Computed values

amorphous SiO2 with 4.1 OH per 100 Å² of surface, MoO2Cl2 adsorbed on a full inhibitor layer of CF3COOH (bound by CF3COOH + OH* → C2O2F3* + H2O; 3.4 per nm²), simulation cell cross-section 1.45 nm² by optB88-vdW//r2SCAN+rVV10 (remark: not checked against measurements; one patch of a glass that a learned potential made; the slab has a lower form) → energy change on adsorption of the intact molecule (negative if bound) -0.53 eV
clean (100) surface of TiN, TiCl4 adsorbed on a full inhibitor layer of acetic acid (bound by AcOH → C2H3O2* + ½ H2; 5.6 per nm²), less one molecule per cell,, simulation cell cross-section 1.78 nm² by rev-vdW-DF2//r2SCAN+rVV10 (remark: not checked against measurements) → energy change on adsorption of the intact molecule (negative if bound) -1.36 eV
clean W(110), tetrakis(dimethylamido)hafnium adsorbed on a full inhibitor layer of N,N-dimethylaniline (bound by PhNMe2 → C8H10N* + ½ H2; 2.0 per nm²), simulation cell cross-section 1.48 nm² by rev-vdW-DF2//r2SCAN+rVV10 (remark: not checked against measurements) → energy change on adsorption of the intact molecule (negative if bound) -0.76 eV
clean Mo(110), MoOF4 adsorbed on a full inhibitor layer of (dimethylamino)trimethylsilane (bound by SiMe3(NMe2) → SiC5H14N* + ½ H2; 2.0 per nm²), less one molecule per cell,, simulation cell cross-section 1.54 nm² by rev-vdW-DF2//r2SCAN+rVV10 (remark: not checked against measurements; its electronic state is in doubt) → energy change on adsorption of the intact molecule (negative if bound) -3.82 eV
bare C54-TiSi2(001) slab, butanal adsorbed, simulation cell cross-section 1.57 nm² by RPBE//r2SCAN+rVV10 (remark: not checked against measurements; the adsorbed molecule has a nearly broken bond; the slab has a lower form) → energy change on adsorption of the intact molecule (negative if bound) -1.17 eV
clean Cu(111), H2O adsorbed on a full inhibitor layer of trichloro(propyl)silane (bound by Si(nPr)Cl3 → SiC3H7Cl2* + Cl*; 2.0 per nm²), simulation cell cross-section 1.48 nm² by optB88-vdW//r2SCAN+rVV10 (remark: r2SCAN+rVV10 missed its lab check on layers' densities and losses; includes a rearrangement of the surface) → energy change on adsorption of the intact molecule (negative if bound) -0.36 eV
bare Ru(0001), tricarbonyl(2,3-dimethylbutadiene)ruthenium adsorbed on a full inhibitor layer of (dimethylamino)trimethylsilane (bound by SiMe3(NMe2) → SiC5H14N* + ½ H2; 1.9 per nm²), less one molecule per cell,, 1.57 nm² cell by rev-vdW-DF2//r2SCAN+rVV10 (remark: not checked against measurements) → energy change on adsorption of the intact molecule (negative if bound) -3.62 eV
hydroxylated m-ZrO2(-111) surface (4.5 bridging OH/nm²), tetrakis(dimethylamido)hafnium adsorbed on a full inhibitor layer of aniline (bound by aniline + OH* → C6H6N* + H2O; 2.3 per nm²), less one molecule per cell,, simulation cell cross-section 1.33 nm² by optB88-vdW//r2SCAN+rVV10 (remark: not checked against measurements) → energy change on adsorption of the intact molecule (negative if bound) -1.34 eV
a-Si3N4 with an areal density of 4.3 per nm² for NH2 and 4.3 per nm² for NH, bis(ethylcyclopentadienyl)ruthenium adsorbed on a full inhibitor layer of dichlorodimethylsilane (bound by SiMe2Cl2 + H* → SiC2H6Cl* + HCl; 2.6 per nm²), simulation cell cross-section 1.16 nm² by r2SCAN+rVV10 (remark: not checked against measurements; one patch of a glass that a learned potential made; the slab has a lower form) → energy change on adsorption of the intact molecule (negative if bound) -0.82 eV
amorphous Al2O3 with 7.2 OH per nm², Mo(CO)6 adsorbed on a full inhibitor layer of bis(dimethylamino)dimethylsilane (bound by SiMe2(NMe2)2 + H* → SiC4H12N* + C2H7N; 1.8 per nm²), 1.11 nm² cell by r2SCAN+rVV10 (remark: not checked against measurements; one patch of a glass that a learned potential made; the slab has a lower form) → energy change on adsorption of the intact molecule (negative if bound) -0.54 eV
amorphous HfO2 with 6.7 OH per 100 Å² of surface, tetrakis(ethylmethylamido)hafnium adsorbed on a full inhibitor layer of butanethiol (bound by BuSH + OH* → C4H9S* + H2O; 3.3 per nm²), simulation cell cross-section 1.19 nm² by optB88-vdW//r2SCAN+rVV10 (remark: not checked against measurements; one patch of a glass that a learned potential made) → energy change on adsorption of the intact molecule (negative if bound) -1.19 eV
amorphous Ta2O5 with 4.7 OH per 100 Å² of surface, tricarbonyl(trimethylenemethane)ruthenium adsorbed on a full inhibitor layer of trimethoxy(propyl)silane (bound by Si(nPr)(OMe)3 + H* → SiC5H13O2* + CH4O; 1.6 per nm²), simulation cell cross-section 1.27 nm² by r2SCAN+rVV10 (remark: not checked against measurements; one patch of a glass that a learned potential made; the slab has a lower form) → energy change on adsorption of the intact molecule (negative if bound) -0.70 eV